First-principles data

r2SCAN predicts that Cd replacing Ti at the peak of the γ-surface path for a 1/3[-12-10] displacement on (10-10) in Ti (P63/mmc) (remark: this method probably overstates the magnetism) has a magnetic moment of the cadmium atom on the lattice site closest to the fault of 0.02 μ_B and a magnetic moment of Cd far from the fault of 0.00 μ_B.